First-principles data

reaction Rh(EtCp)(chd)* → Rh(cyclo[CH2CHCHCHCHCH])(EtCp)* + H* on Rh(211) precovered with 11.2 H per nm², 1.78 nm² cell, chd: 1,3-cyclohexadiene by harmonic transition-state theory on rev-vdW-DF2 (remark: this method missed its lab check on clean surfaces' barriers; the barrier may be far too high, as the path may not begin at the reactant's lowest pose; only an estimate, as no saddle converged; may be too fast, as any rise to the separated fragments isn't counted; further bonds break past the saddle) => log10 of the forward rate constant in s⁻¹ (200 °C) 4.9, log10 of the forward rate constant in s⁻¹ (300 °C) 6.4, log10 of the forward rate constant in s⁻¹ (400 °C) 7.5, log10 of the reaction probability per collision from the gas (300 °C, if the layer doesn't block it) 0.0